DFT results

We ran r²SCAN+rVV10 on As<sub>2</sub>P (C2/m) and found that its average phonon frequency of the As atoms is 163 1/cm and its average phonon frequency of the P atoms is 287 1/cm. We ran r²SCAN on Pb2MoO5 (C2/m) and found that its strongest IR peak position is 809 1/cm, its integrated IR intensity (strongest peak) is 1519 km/mol, its infrared intensity sum is 6606 km/mol and its highest infrared-active longitudinal optical mode frequency is 917 1/cm.